{"formula": "ReWS4", "sg": "Pm", "case": "-1.5% uniaxial strain along [100]", "xc": "PBE+D3(BJ)", "maximum distance from Re to its first-shell neighbors [Å]": 2.407, "mean transverse strain ε_trans [%]": 0.353}
{"formula": "tetragonal NaGaSe₂", "sg": "I4/mcm, No. 140", "xc": "GGA-PBEsol", "enthalpy of formation [eV per atom]": -0.84}